{"formula": "LiLa2RuO6", "sg": "C2/m, no. 12", "case": "Mn-for-Ru substitution, 1 out of 4", "xc": "r²SCAN", "remark": "not the ground state", "ΔE_sub [eV]": -1.89}
{"formula": "CdZnSi2As4", "sg": "I-4, no. 82", "xc": "vdW-DF3-opt2", "atomic volume [Å3/atom]": 23.1}
{"formula": "In2Sb2Se3Te3", "sg": "C2/m, no. 12", "xc": "rVV10", "minimum optical phonon frequency ω_min at the Γ point (imaginary modes negative) [cm^-1]": -38.70}
{"formula": "Ru5Rh (11-20)", "sg": "P-6m2, no. 187", "case": "8.1 Å thick", "xc": "r²SCAN", "surface energy [J/m2]": 3.51}
{"formula": "Sc3PdAg3O8", "sg": "C2/m, no. 12", "case": "Cu-for-Ag substitution (site 2 of 2), 1 out of 6", "xc": "r²SCAN", "ΔE_sub [eV]": -0.23}
{"formula": "Sc6GeTe3S2", "sg": "C2", "xc": "PBEsol", "calculated band gap [eV]": 0.00}
{"formula": "HgZn4S2Te3", "sg": "R3m", "case": "(11-20) surface, 8.3 Å film", "xc": "r²SCAN+rVV10", "VBM depth below vacuum [eV]": 5.52}
{"formula": "Sr2Pt4Ga3Si", "sg": "C222", "case": "Zn substituting for Ga (4-fold site), 1 in 9", "xc": "PBEsol", "ΔE_sub [eV]": 0.37}